First-principles data

r2SCAN+rVV10 run on copper mercury indium iodide (CuHgInI6) in C2 finished: V/N = 43.5 Å³ per atom